Simulation summary

Task: estimate the r2SCAN result for an In atom (bonded to 5 O; 3.99 Å from the defect) at an O vacancy (charge +2; the missing O was bonded to 2 In, 1 Ga and 1 Zn; nearest metals In at 2.3 Å, Zn at 2.4 Å, In at 2.5 Å, Ga at 2.8 Å and Zn at 3.3 Å) in amorphous-phase InGaZnO₄ (remark: not checked against measurements; a learned potential made the glass; without the cell's charged background, about 0.2 eV higher per unit of positive charge; with the core hole its sign may differ).
Answer: In 1s BE shift (initial state only) vs. mean In BE of the defect-free film -0.33 eV and initial-state In 1s core-level shift (CLS) from the same atom's binding energy in the pristine structure -0.15 eV